* MgCuBi in P63mc: DFT-HSE06 calculated band gap 0.00 eV
* Cu2FeInS4 in I-42m: DFT-HSE06 calculated band gap 1.39 eV
* CaMgAg4 in C2/m: DFT-r2SCAN calculated band gap 0.00 eV
* CrNiIr in P21/m: DFT-r2SCAN calculated band gap 0.00 eV
* Cs2KLuF6 in I4/m: DFT-HSE06 calculated band gap 8.52 eV
* CaMgCu4 in F-43m: DFT-r2SCAN calculated band gap 0.00 eV
* BaV2F8 in C2/m: DFT-HSE06 calculated band gap 3.59 eV
* Fr2AgAsBr6 in Fm-3m: DFT-HSE06 calculated band gap 1.42 eV
* K2LiIrH6 in P-3m1: DFT-HSE06 calculated band gap 4.63 eV
* Zn3MnS4 in P-43m: DFT-HSE06 calculated band gap 3.19 eV
* Cu2InGaS4 in I-4: DFT-HSE06 calculated band gap 1.67 eV
* Ba4Mn2PtO10 in Cmce: DFT-HSE06 calculated band gap 3.25 eV
* ZrRu2 in Fd-3m: DFT-HSE06 calculated band gap 0.00 eV; vs measured: ZrRu2 (C14, P63/mmc): band gap = 0 eV (a metal, no gap)
* AsHS2 in Pna21: DFT-HSE06 calculated band gap 3.41 eV
* Fr4FeSbCl12 in P4/mmm: DFT-HSE06 calculated band gap 1.80 eV
* K2CuBr5 in I4mm: DFT-HSE06 calculated band gap 0.78 eV
* Na3GdI2Br4 in C2: DFT-HSE06 calculated band gap 4.27 eV
* C8H10N14O4 in P-1: DFT-HSE06 calculated band gap 2.89 eV
* Li5Ni3Mn2O10 in P-1: DFT-HSE06 calculated band gap 1.65 eV
* Fr3K(TeO3)2 in P-3m1: DFT-HSE06 calculated band gap 4.55 eV
* manganese gallium oxide (MnGa2O4) in Imma: DFT-HSE06 calculated band gap 1.38 eV
* Rb2AuF6 in C2/m: DFT-HSE06 calculated band gap 2.58 eV
* CrSnO4 in P21/c: DFT-HSE06 calculated band gap 1.71 eV
* CuPdTeO6 in C2/c: DFT-r2SCAN calculated band gap 0.70 eV